Simulation summary

We ran PBEsol on Al1 Ti1 (space group P4/mmm) (L10 structure, in tension along [001], other stresses relaxed) and found that its true stress in tension at 15% strain is 17.4 GPa and its true stress in tension at 17.5% strain is 20.2 GPa.
We ran ωB97M-V//ωB97X-D3(BJ) on the reaction SbCl2(NCO)⁺(g) → SbCl2⁺(g) + NCO(g) (remark: not checked against measurements) and found that its dissociation energy at 0 K is 1.41 eV.
We ran rev-vdW-DF2 on the reaction Ta(CH3)3Cl2(g) + 25/2 SiH2Cl2(g) → TaSi2(s) + 15/2 SiHCl3(g) + 3 SiH3CH3(g) + 2 H2(g) + 9/2 HCl(g) (remark: this method missed its lab check, putting depositions too far uphill) and found that its electronic energy of reaction is -0.20 eV, its Gibbs reaction energy at 200 °C, all gases at 1 bar each is -1.70 eV, its Gibbs reaction energy at 300 °C, all gases at 1 bar each is -1.99 eV and its Gibbs reaction energy at 400 °C, all gases at 1 bar each is -2.28 eV.
We ran transition-state theory on optB88-vdW//r²SCAN+rVV10 on the reaction O-H* + Ru(tmm)(CO)3 → O-Ru(CO)3(tmm·H)* (Ru(tmm)(CO)3 = tricarbonyl(trimethylenemethane)ruthenium) on non-crystalline TiO2 with 4.1 surface OH groups per square nanometer (cell footprint 1.46 nm², gas pressure set to 10 Pa) (remark: r2SCAN+rVV10 missed its lab check on sticking probabilities; one patch of a glass that a learned potential made) and found that its Arrhenius activation energy Ea with the adsorbed state as initial state, T = 250 °C is 1.04 eV, its base-10 logarithm of the unimolecular rate constant from the adsorbed state in s⁻¹ at 250 °C is 2.3, its log kb (base 10, backward reaction, s⁻¹) at 250 °C is -0.1 and its log10 of the forward rate per site in s⁻¹ at 250 °C, ignoring the reverse reaction is -2.3.